Calculated properties

hybrid DFT (HSE06) gives Ti2RhPtGa2 in P-6m2 a calculated bandgap energy of 0.0 eV.

hybrid DFT (HSE06) predicts that Li2SnGeS4 in Cm, monoclinic has a calculated bandgap energy of 2.7 eV.

DFT-PBEsol predicts that TaRu5 in Cmmm, orthorhombic (in the unit cell of TaNi5) has a calculated bandgap energy of 0.0 eV.

hybrid DFT (HSE06) gives BAl2N3 in Imm2, orthorhombic a calculated bandgap energy of 4.3 eV.

PBEsol+SOC gives PtPd2Cu in P4/mmm, tetragonal a calculated bandgap energy of 0.0 eV.

CAM-B3LYP predicts that BaAg2GeSSe3 in P1, triclinic (+1% uniaxial deformation along [100]) has a calculated bandgap energy of 3.8 eV.

DD-r2SCANH predicts that AgAlSiSe4 in I-4, tetragonal has a calculated bandgap energy of 3.3 eV.

hybrid DFT (HSE06) gives SrNiGaGe2 in I4mm, tetragonal a calculated bandgap energy of 0.0 eV.

rSCAN predicts that Mg3Y4Al in P4/mmm, tetragonal has a calculated bandgap energy of 0.0 eV.

rSCAN predicts that MgIn2Te4 (magnesium indium telluride) in P-42m, tetragonal has a calculated bandgap energy of 1.2 eV.

vdW-DF-cx predicts that CrTaF6 in Fm-3m has a calculated bandgap energy of 0.0 eV.

hybrid DFT (HSE06) predicts that AgCuAl2 in P63mc, hexagonal (in the unit cell of IrCuAl2) has a calculated bandgap energy of 0.0 eV.

MS2 gives CoB in P63/mmc a calculated bandgap energy of 0.0 eV. Measurements on CoB (Pnma) find a band gap of 0 eV (a metal, no gap).

HSEsol gives Pt2Se3Te in P3m1, trigonal a calculated bandgap energy of 0.0 eV.

DFT (r2SCAN) predicts that Y2S in P63mc, hexagonal (in the unit cell of Sc2S) has a calculated bandgap energy of 0.0 eV.

hybrid DFT (HSE06) gives K2InScS4 in P-3m1, trigonal a calculated bandgap energy of 3.1 eV.